Computed values

r²SCAN run on Ca2Sc2InO2 (I4/mmm) finished: magnetic moment = 0.24 μB/atom
r²SCAN run on BiPdZr8As3Te8 (R-3m) finished: magnetic moment = 0.00 μB/atom
r²SCAN+D4 run on lanthanum fluoride (P6_3/mmc) finished: magnetic moment = 0.00 μB/atom
r²SCAN run on Sr5Y2Pd17 (Cmm2) finished: magnetic moment = 0.00 μB/atom
r²SCAN run on Ti2PdSn (I4/mmm) finished: magnetic moment = 0.54 μB/atom
r²SCAN run on MnAu3Sn4 (Cmce) finished: magnetic moment = 0.00 μB/atom
r²SCAN run on PaV2Si2C (I4/mmm) finished: magnetic moment = 0.00 μB/atom
r²SCAN+rVV10 run on Be13Se15 (Cm) finished: magnetic moment = 0.00 μB/atom
r²SCAN run on LiGeTaWO8 (P-42_1m) finished: magnetic moment = 0.00 μB/atom
HSEsol run on Na19Ag4CuGe8Se28 (P1) finished: magnetic moment = 0.00 μB/atom
r²SCAN+rVV10 run on Sr9Bi2Te6 (P-31m) finished: magnetic moment = 0.00 μB/atom
r²SCAN+rVV10 run on Ba2Zn2As2O (P-4m2) finished: magnetic moment = 0.00 μB/atom
r²SCAN+D4 run on Ra2P (R-3m) finished: magnetic moment = 0.00 μB/atom
OFR2 run on Ni7RhAs7Se8S (P1) finished: magnetic moment = 0.00 μB/atom
r²SCAN+rVV10 run on RaTiO3 (P4mm) finished: magnetic moment = 0.00 μB/atom
r²SCAN run on Fe8B2Sb (P422) finished: magnetic moment = 1.83 μB/atom
r²SCAN run on PtAl7F24 (P-1) (remark: the magnetic order is undecided) finished: magnetic moment = 0.03 μB/atom
r²SCAN run on GaSnSbO6 (Pnc2) finished: magnetic moment = 0.00 μB/atom
HSE run on magnesium metastannate (Pnma) finished: magnetic moment = 0.00 μB/atom
r²SCAN run on TiTaW3Hg (P4/nmm) finished: magnetic moment = 0.00 μB/atom
r²SCAN run on Cu2NiIn (Pmmn) finished: magnetic moment = 0.00 μB/atom
r²SCAN run on ZnAlPS (Pca2_1) finished: magnetic moment = 0.00 μB/atom
r²SCAN+rVV10 run on Nb2CSe2 (P6_3mc) finished: magnetic moment = 0.00 μB/atom
r²SCAN run on CsV3O6 (P21/m) (remark: the magnetic order is undecided) finished: magnetic moment = 0.40 μB/atom